Computed values

Within r2SCAN, the (30-32)[1-210] symmetric tilt grain boundary in hcp Ti (remark: not checked against measurements; r2SCAN puts another bulk phase lower; may depend on the cell's size) is found to have a work of separation of 3.50 J/m².

Within r2SCAN, an O atom (bonded to 4 In; to 4 In and 1 Zn without the defect; 2.56 Å from the defect) at an O vacancy holding two H (charge +2; as one H on metal and a hydroxyl; the missing O was bonded to 2 In and 1 Ga; nearest metals Ga at 1.9 Å, In at 2.0 Å, In at 2.3 Å, Ga at 3.3 Å and Zn at 3.6 Å) in amorphous InGaZnO4 quenched at 3 K/ps (remark: not checked against measurements; a learned potential made the glass; without the cell's charged background, about 0.2 eV higher per unit of positive charge; with the core hole its sign may differ) is found to have an initial-state O 1s binding-energy shift (relative to its element's mean in the defect-free film) of 0.19 eV and an initial-state O 1s binding-energy shift (relative to the same atom without the defect) of 0.12 eV.

the reaction CO2* → CO* + O* on Co(0001) was studied in optB88-vdW//rev-vdW-DF2 (remark: not checked against measurements), where its reaction energy (each species adsorbed separately) equals -1.15 eV.

Pb-doped tetragonal (P42/nmc) Hf0.5Zr0.5O2 with Pb on 9.38% of cation sites and compensating vacancies on 4.69% of O sites (stress-free, one quasi-random Zr15Hf14Pb3O61 cell) was studied in r2SCAN (remark: the same calculation in r2SCAN+rVV10 missed its lab check; the tetragonal cell is distorted, and is tetragonal only on average), where its mean static permittivity (at fixed strain) equals 29.4, its lowest principal static permittivity (at fixed strain) equals 24.6, its middle principal static permittivity (at fixed strain) equals 30.7 and its highest principal static permittivity (at fixed strain) equals 32.8.

Within r2SCAN with HSE06 band edges, an Ag atom occupying a Si lattice site in β-silicon nitride (remark: an unsure finite-size correction; such peaks were too low in GaN) is found to have an emission peak if radiative (hole capture at charge -3) of 2.72 eV.

ZnCl2(ads) on Cu(111) was studied in detailed balance with unit sticking on RPBE//rev-vdW-DF2 (remark: the same calculation in rev-vdW-DF2 missed its lab check on binding energies; some starts fell apart, so it may be short-lived), where its log10 of the desorption rate constant in s⁻¹ (200 °C) equals 13.1, its log10 of the desorption rate constant in s⁻¹ (300 °C) equals 13.4 and its log10 of the desorption rate constant in s⁻¹ (400 °C) equals 13.6.

the reaction Ru(Me-amd)(CO)2* → Ru(Me-amd)(CO)* + CO* on Ru(10-15) (Me-amd: N,N'-dimethylacetamidinate) was studied in rev-vdW-DF2 (remark: this method missed its lab check), where its activation barrier from the adsorbed reactant equals 0.08 eV.

the product complex of the gas-phase reaction CoCp(CO)2 + C6H5OH → Co(OC6H5)(CO)2 + CpH (singlet; second reactant: a molecular model of a phenolic hydroxyl; surface modeled: an oxidised carbon mask, or a resist) was studied in r2SCAN-D4//ωB97X-D3(BJ) (remark: not checked against measurements), where its enthalpy at 298 K relative to the separated reactants equals 92.8 kJ/mol.